Q: What does r²SCAN+rVV10 give for a film of Li₂O(111) on hexagonal CuAlO₂(101̄0)?
A: The W_sep is 0.457 J/m², the shortest nearest-neighbour distance across the interface is 2.02 angstrom and the interfacial dipole is -0.301 eV.

Q: What does DFT (r2SCAN) give for NiZnAl2 (P42/mnm)?
A: The relative mass increase Δm/m0 for the first Al uptake step is 15.2 %.

Q: What does HSE06 with spin-orbit coupling where it matters give for Ge₇O₁₆Pb (Cmmm) (carriers: electrons)?
A: The electron effective mass m* is 0.27 m_0.

Task: estimate the r²SCAN+rVV10 with HSE06 band edges result for P-3m1 MgCl2(0001) on F-43m AlSb(100), fit 2.
Answer: valence band discontinuity ΔEv (positive if higher in the film) -4.02 eV and conduction band discontinuity ΔEc (positive if higher in the film) 1.42 eV